- Pt(111) surface reaction H* + AlF* → HF* + Al*: rev-vdW-DF2 (remark: this method missed its lab check; no saddle, and the path may rise further; the top lies below the separated reactants or products) forward barrier on the proposed reaction coordinate, measured from the reactants adsorbed apart from each other 2.23 eV
- reaction HfCpCl3* + Si* → HfCpCl2* + SiCl* on Si-terminated HfSi(210) (axes b < c < a): r2SCAN+rVV10//rev-vdW-DF2 (remark: the same calculation in rev-vdW-DF2 missed its lab check; no saddle, and the path may rise further) forward barrier on the proposed reaction coordinate, measured from the reactants adsorbed apart from each other 0.96 eV